DFT results

With DFT (r2SCAN), we obtain for charge-compensated Mg-doped tetragonal Hf₀.₅Zr₀.₅O₂ (P42/nmc) with Mg on 3.12% of cation sites and vacancies on 1.56% of O sites (clamped to the polar phase's (001) plane at +1% biaxial strain, in its own lowest orientation, one quasi-random Zr16Hf15MgO63 cell) (remark: not checked against measurements; the tetragonal cell is distorted, and is tetragonal only on average) a shortest cell edge in the pseudocubic setting of 5.063 Å, a pseudocubic lattice parameter b_pc, with a_pc ≤ b_pc ≤ c_pc of 5.100 Å and a longest pseudocubic lattice constant of 5.310 Å.
Calculations on non-polar orthorhombic (Pbcn) Hf0.5Zr0.5O2 with Ga on 6.25% of the cation sites and Ta on 6.25% of the cation sites (stress-free, one quasi-random Hf14Zr14Ga2Ta2O64 cell) with DFT (r2SCAN) (remark: not checked against measurements) yield a shortest cell edge in the pseudocubic setting of 4.914 Å, a pseudocubic lattice parameter b_pc, with a_pc ≤ b_pc ≤ c_pc of 5.193 Å and a longest pseudocubic lattice constant of 5.702 Å.